Compound, Symmetry, System, Theory, Result
tetragonal Cd4ZnO5, "I4/m, no. 87", -, DFT-HSE06, formation energy from the elements -1.08 eV atom⁻¹
Zr3AlC2 MAX phase, "P63/mmc, no. 194", (0001) surface plane, DFT-r2SCAN, ΔE_CO* (r2SCAN) -3.283 eV